r2SCAN+rVV10 predicts that one P atom on free-standing monolayer h-BN with a single B vacancy whose 3 rim atoms are replaced by O (at the TS for diffusion through the layer) (remark: bonds of the sheet break open) has a d_⊥ from the sheet midplane of 0.23 Å, a Bader effective charge of P of 0.63 e, a local magnetic moment of P (PAW sphere) of 0.34 Bohr magnetons, a minimum P(guest)–O(sheet) distance of 1.69 Å, a minimum P(guest)–B(sheet) distance of 1.83 Å and a displacement of the most displaced sheet atom of 1.79 Å.
r2SCAN+rVV10 gives one Ca atom on free-standing monolayer 1H-MoTe2 with two Te vacancies, one in each face and as close as they can be (at the transition state for passing through) a normal distance to the central plane of the 2D layer of 2.09 Å, a Q_B(Ca) of 1.40 e, a Ca magnetic moment (Hirshfeld) of 0.08 Bohr magnetons, a total magnetization of 2 Bohr magnetons, a nearest-neighbour Ca–Te distance of 3.14 Å and a nearest-neighbour Ca–Mo distance of 3.18 Å.
r2SCAN+rVV10 predicts that one Ta atom on free-standing monolayer 1H-MoS2 with two S vacancies, one in each face and as close as they can be, at 4% biaxial tension (at the transition state for passing through) has a normal distance to the central plane of the 2D layer of 0.53 Å, a Q_B(Ta) of 0.84 e, a Ta magnetic moment (Hirshfeld) of 0.33 Bohr magnetons, a total magnetization of 1 Bohr magnetons, a nearest-neighbour Ta–Mo distance of 2.49 Å and a nearest-neighbour Ta–S distance of 2.62 Å.
r2SCAN+rVV10 predicts that one O atom on suspended 1H-WSe2 monolayer with a closest-spaced top–bottom pair of Se vacancies (at the TS for diffusion through the layer) (remark: bonds of the sheet break open) has a d_⊥ from the sheet midplane of 0.00 Å, a Bader effective charge of O of -1.19 e, a local magnetic moment of O (PAW sphere) of 0.08 Bohr magnetons, a minimum O(guest)–W(sheet) distance of 2.00 Å, a displacement of the most displaced sheet atom of 0.38 Å and a distortion energy of the sheet of 1.95 eV.
r2SCAN+rVV10 gives one Se atom on suspended h-BN monolayer with a four-atom hole around a removed N and its three neighbours, 6 rim dangling bonds each capped by one H (position: landing site) a d_⊥ from the sheet midplane of 2.16 Å, a Bader effective charge of Se of -0.23 e, a local magnetic moment of Se (PAW sphere) of 0.00 Bohr magnetons, a minimum Se(guest)–N(sheet) distance of 2.03 Å, a displacement of the most displaced sheet atom of 0.63 Å and a total spin moment M_s of 0.00 Bohr magnetons.
r2SCAN+rVV10 predicts that one C atom on free-standing monolayer h-BN with a divacancy (at the TS for diffusion through the layer) (remark: the top is a crossing of two spin states, not a saddle) has a d_⊥ from the sheet midplane of 0.01 Å.
r2SCAN+rVV10 gives one In atom on free-standing pristine graphene, at 6% biaxial tension (at the transition state for passing through) a normal distance to the central plane of the 2D layer of 1.17 Å, a Q_B(In) of 1.18 e, an In magnetic moment (Hirshfeld) of 0.29 Bohr magnetons, a total magnetization of 1 Bohr magnetons, a nearest-neighbour In–C distance of 2.11 Å and an E_def of the sheet of 10.56 eV.
r2SCAN+rVV10 gives single Re atom on free-standing ML 1H-MoTe2 with one empty Te column (where the atom settles on the sheet) (remark: this method missed its lab check) a normal distance to the central plane of the 2D layer of 1.25 Å.
r2SCAN+rVV10 predicts that one lead atom on free-standing monolayer 1H-MoSe2 with one molybdenum vacancy (most stable binding configuration) has a normal distance to the central plane of the 2D layer of 0.00 Å, a Q_B(Pb) of 0.93 e, a Pb magnetic moment (Hirshfeld) of 0.01 Bohr magnetons, a total magnetization of 2 Bohr magnetons and a nearest-neighbour Pb–Se distance of 2.77 Å.
r2SCAN+rVV10 predicts that one O atom on free-standing graphene with a divacancy whose 4 rim atoms each carry one H (at its lowest-energy site) (remark: a lower state that displaces an atom of the sheet isn't counted) has a d_⊥ from the sheet midplane of 0.52 Å, a Bader effective charge of O of -1.05 e, a local magnetic moment of O (PAW sphere) of 0.03 Bohr magnetons, a minimum O(guest)–C(sheet) distance of 1.45 Å, a displacement of the most displaced sheet atom of 1.42 Å and a total spin moment M_s of 2 Bohr magnetons.
r2SCAN+rVV10 predicts that one Si atom on free-standing graphene with a single C vacancy whose 3 rim atoms are replaced by N (at the transition state for passing through) has a d_⊥ from the sheet midplane of 0.02 Å, a Bader effective charge of Si of 2.96 e, a local magnetic moment of Si (PAW sphere) of 0.00 Bohr magnetons, a minimum Si(guest)–N(sheet) distance of 1.59 Å, a displacement of the most displaced sheet atom of 0.23 Å and a distortion energy of the sheet of 1.99 eV.